Computed values

With PBE0-D3(BJ)/SMD//B3LYP-D4, we obtain for the wet-etch step in which OH⁻(aq) cleaves the Si-Si bond of SiF₃-SiF₃ (cluster model of Si) (with 3 extra explicit water molecules and 1 M etchant, via an associative route) (remark: this method missed its lab check) a ΔG(separated reactants → product complex) at 25 °C of -191.4 kJ mol⁻¹. Calculations on the aqueous cleavage of the Sn-O bond of Sn(OH)3-OSn(OH)3 (a cluster model of SnO2) by OH⁻ (6 further explicit waters, etchant at 1 mol/L, hydrolysis) with LC-ωPBE-D3(BJ)/SMD//B3LYP-D4 (remark: this method missed its lab check; includes the metal's uptake of water; the metal may hold too few waters; forms with a further bridge, which can be much lower, were left out) yield a ΔG(separated reactants → product complex) at 25 °C of -145.4 kJ mol⁻¹. With LC-ωPBE-D3(BJ)/SMD//B3LYP-D4, we obtain for the aqueous cleavage of the Si-N bond of Si(NHSiH3)2(NH2)-NHSiH3 (a cluster model of silicon nitride) by two HF (3 further explicit waters, etchant at 1 mol/L, its parts already together, associative path) (remark: this method missed its lab check) a ΔG(separated reactants → product complex) at 25 °C of -85.8 kJ mol⁻¹. Calculations on the wet-etch step in which aqueous F⁻ breaks the Si-Ge bond of the SiGe cluster model Si(GeH₃)(OH)₂-GeH₃ (with 6 extra explicit water molecules and 1 M etchant, via an associative route) with LC-ωPBE-D3(BJ)/SMD//B3LYP-D4 (remark: this method missed its lab check) yield a ΔG(separated reactants → product complex) at 25 °C of -61.2 kJ mol⁻¹.